DFT (LDA) predicts that Pb4Se3Te in Imm2 has a theoretical minimum vertical band gap of 0.803 eV. In experiments on Mg2GeO4 (spinel, Fd-3m), the optical gap is 5.1 eV (film, spectroscopic ellipsometry). rev-vdW-DF2 predicts that magnesium orthogermanate in Imma, #74 (at 12 GPa) has a theoretical minimum vertical band gap of 3.467 eV.